Simulation summary

Crystal	System	Method	Remark	Core-level Ga 2p3/2 binding energy (from the vacuum level of the adsorbate-free surface, calibrated to one measured line) [eV]
amorphous InGaZnO$_4$ with 6.9 OH groups/nm²	surface Ga atom (bonded to 3 O, and to N of the adsorbate; 1.2 Å below the adsorbate-free surface's top heavy atom) beside intact adsorbed Ga(NMe2)3, coverage 0.86 × 10¹⁴ cm⁻²	HSE06 ΔSCF on r2SCAN+rVV10 geometries	its lab check passed, but had no case like this; one small patch, and a learned potential made the glass; the surface is metastable, as it has a lower form; its calibration, in a metal, may not carry over; a bond of the surface opens	1122.32
bare GaN(10-10)	surface Ga atom (bonded to 3 N, and to N of the adsorbate; level with the adsorbate-free surface's top heavy atom) beside intact adsorbed pyridine, coverage 1.01 per nm²	r2SCAN ΔSCF on r2SCAN+rVV10 geometries	its lab check passed, but had no case like this; its calibration, in a metal, may not carry over	1121.89
hydroxyl-terminated beta-Ga$_2$O$_3$ (010) surface carrying 5.8 OH/nm² at terminal sites and 5.8 OH/nm² at bridging sites	surface Ga atom (bonded to 4 O, and to O of the adsorbate; 1.9 Å below the adsorbate-free surface's top heavy atom) beside the adsorbed product of the step OH* + MeSO3H → O3SMe* + H2O, coverage 0.73 × 10¹⁴ cm⁻²	PBEsol ΔSCF on r2SCAN+rVV10 geometries	its lab check passed, but had no case like this; its calibration, in a metal, may not carry over; the product may have lower forms	1122.73